When interstitial Co diffusion in wurtzite GaN (charge state +2, unpaired electrons: 3) is calculated with RPA+ on HSE06's orbitals (remark: this method missed its lab check), the barrier height for (0 0 1) in-plane migration is 1.38 eV.

When interstitial Mg diffusion in geikielite (MgTiO₃) (space group R3̄, #148) (ion charge: 2, path: the easiest) is calculated with r2SCAN on a learned potential's paths, the migration energy is 2.17 eV.

When interstitial W diffusion in hexagonal La₂O₃ (charge state +6) is calculated with DFT-HSE06, the migration energy for two-dimensional diffusion in the (0 0 1) plane is 1.75 eV.

We ran CCSD(T) embedded in RPA+ on Si migration by the interstitial mechanism in BN (zinc-blende, charge +2) (remark: this method missed its lab check) and found that its ΔEm for three-dimensional migration is 4.53 eV.

When Y vacancy (V_Y) diffusion in Y₅Mo₂O₁₂ (space group C2, #5) (ion charge: 3, path: the easiest) is calculated with r2SCAN+U on a learned potential's paths, the migration energy is 2.99 eV.

We ran DFT-HSE06 on vacancy-assisted diffusion of substitutional La on Sn sites in rutile SnO₂ (charge state -5) (remark: The guest and the vacancy have formal charges of one sign, so they may repel, and be kept together only by the definition) and found that its migration barrier Em in the [0 0 1] direction is 3.50 eV and its maximum saddle-point energy of jumps in which the solute moves is 1.38 eV.

We ran HSE06 on a learned potential's paths on Ge migration by the vacancy mechanism in orthorhombic GeS (space group Pnma) (charge: 2, path: the easiest) and found that its migration energy is 0.87 eV.

We ran DFT-r2SCAN on interstitial Co diffusion in monoclinic HfO₂ (charge state 0, unpaired electrons: 1) and found that its migration energy for two-dimensional diffusion in the (1 0 0) plane is 2.13 eV and its upper bound on the 3D migration barrier is 2.95 eV.

When Cu migration by the interstitial mechanism in BaDyCuTe3 (space group Cmcm) (charge: 1, path: the easiest) is calculated with r2SCAN+rVV10 on a learned potential's paths, the migration energy is 0.77 eV.

We ran RPA+ on HSE06's orbitals on interstitial Cu diffusion in rutile TiO₂ (charge state +2, unpaired electrons: 1) (remark: this method missed its lab check) and found that its activation energy for migration along [0 0 1] is 0.27 eV.

When interstitial Al diffusion in ordered zincblende InGaAs₂ (charge state +3) is calculated with RPA+ on r2SCAN's orbitals, the barrier height for (0 0 1) in-plane migration is 1.20 eV.

We ran DFT-HSE06 on vacancy-assisted diffusion of substitutional N on Si sites in diamond-cubic Si (charge state -1, unpaired electrons: 2) (remark: this method missed its lab check) and found that its ΔEm for three-dimensional migration is 3.08 eV.

When vacancy-assisted diffusion of substitutional As on P sites in zincblende InP (charge state +1) is calculated with RPA+ on r2SCAN's orbitals (remark: this method missed its lab check), the ΔEm for three-dimensional migration is 2.40 eV.

We ran DFT-HSE06 on vacancy-assisted diffusion of substitutional N on C sites in diamond-cubic C (charge state 0, unpaired electrons: 1) and found that its ΔEm for 3D migration is 5.75 eV and its maximum saddle-point energy of jumps in which the solute moves is 4.88 eV.

We ran RPA+ on HSE06's orbitals on interstitial Co diffusion in zincblende ZnS (charge state +1, unpaired electrons: 2) (remark: this method missed its lab check) and found that its ΔEm for three-dimensional migration is 0.69 eV.

When Be migration by the vacancy mechanism in In2O3 (space group Ia-3) (bixbyite, on In's site, paired with a vacancy of In, charge -4) is calculated with DFT-r2SCAN (remark: The guest and the vacancy have formal charges of one sign, so they may repel, and be kept together only by the definition), the ΔEm for 3D migration is 1.94 eV and the maximum saddle-point energy of jumps in which the solute moves is 1.32 eV.

We ran DFT-HSE06 on interstitial C diffusion in α-quartz GeO₂ (charge state +4) (remark: r2SCAN's barrier changed by +0.40 eV from the smaller supercell to the larger, so it may not be converged in the cell's size; In r2SCAN a form with the displaced host atom further from the guest, or the host further rearranged, lies up to 0.3 eV below the lowest compact form; r2SCAN's value in the smaller cell, where this and the later corrections are taken, differs from the larger cell's by 0.40 eV; this method missed its lab check) and found that its ΔEm for three-dimensional migration is 1.59 eV.

We ran DFT-r2SCAN on interstitial Co diffusion in zincblende CdTe (charge state +2, unpaired electrons: 3) and found that its ΔEm for 3D migration is 0.74 eV.

When vacancy-assisted diffusion of substitutional S on O sites in corundum Al₂O₃ (charge state +2) is calculated with DFT-r2SCAN, the ΔEm for 3D migration is 2.32 eV and the maximum saddle-point energy of jumps in which the solute moves is 2.32 eV.

When Br vacancy (V_Br) diffusion in rocksalt RbBr (charge state +1) is calculated with DFT-HSE06, the E_mig for a single NN jump of 4.90 Å is 0.61 eV.

When N vacancy (V_N) diffusion in Ti₇MoN₈ (space group Fm3̄m, #225) (path: the easiest) is calculated with r2SCAN on a learned potential's paths, the migration energy is 3.48 eV.

When interstitial Br diffusion in zincblende ZnSe (charge state -1) is calculated with DFT-r2SCAN (remark: this method missed its lab check), the ΔEm for three-dimensional migration is 0.32 eV.

When interstitial Sn diffusion in zincblende AlAs (charge state 0) is calculated with DFT-HSE06, the ΔEm for 3D migration is 0.86 eV.

We ran DFT-HSE06 on interstitial Cu diffusion in α-quartz SiO₂ (charge state +1) and found that its migration barrier Em in the [0 0 1] direction is 0.03 eV.

When vacancy-assisted diffusion of substitutional Cl on O sites in bixbyite Y₂O₃ (charge state +3) is calculated with RPA+ on HSE06's orbitals (remark: this method missed its lab check), the ΔEm for three-dimensional migration is 1.88 eV.

We ran DFT-r2SCAN on interstitial Au diffusion in zincblende GaAs (charge state +1) and found that its ΔEm for three-dimensional migration is 0.28 eV.

When interstitial Ba diffusion in cubic BaTiO₃ (ion charge: 2, path: the easiest) is calculated with r2SCAN on a learned potential's paths, the migration energy is 0.11 eV.

When H migration by the interstitial mechanism in LiTaO3 (rhombohedral, charge +1) is calculated with DFT-r2SCAN (remark: this method missed its lab check), the activation energy for migration along [1 1̄ 1̄] is 0.54 eV.

When Ru migration by the interstitial mechanism in Ge (space group Fd-3m) (diamond-cubic, charge 0, unpaired electrons: 2) is calculated with DFT-r2SCAN, the ΔEm for 3D migration is 0.47 eV.

When V migration by the interstitial mechanism in ZnTe (space group F-43m) (zinc-blende, charge 0, unpaired electrons: 3) is calculated with DFT-r2SCAN (remark: The search reached its limit of time before it had tried every likely hop, so a lower path is likelier than usual; In r2SCAN, at the highest saddle, a mostly filled level lies 0.31 eV above the host's conduction edge, so with that method's gap the defect may not hold this charge there; If the spin changes on the way, to 5 unpaired electrons, the barrier in r2SCAN could be as low as 0.73 eV; If the spin changes on the way, to 5 unpaired electrons, the barrier in HSE06 could be as low as 0.82 eV), the ΔEm for 3D migration is 0.88 eV.

When Cu migration by the interstitial mechanism in Ga2O3 (β-phase, charge +2, unpaired electrons: 1) is calculated with RPA+ on r2SCAN's orbitals (remark: this method missed its lab check), the activation energy for migration along [0 1 0] is 0.21 eV.

When interstitial B diffusion in orthorhombic Si₂N₂O (charge state -1) is calculated with CCSD(T) embedded in RPA+ (remark: this method missed its lab check), the barrier height for (0 0 1) in-plane migration is 3.34 eV.